Computed values

formula  symmetry  theory  result
Nb<sub>2</sub>VC<sub>2</sub>  R3m  DFT (r2SCAN)  atomic volume 12.1 Å^3/atom
Rb<sub>6</sub>K<sub>3</sub>Rh<sub>2</sub>O<sub>9</sub>  P-1  DFT (r2SCAN)  heat of formation -1.18 eV atom⁻¹